DFT results

monoclinic Sr$_{2}$Sn$_{4}$Te$_{5}$S in C2/m / AM05 (remark: doubtful: the cell and its end members may not have kept one structure) / energy of mixing from SrSn2Te3 and SrSn2S3 in the Immm structure 13.57 meV/atom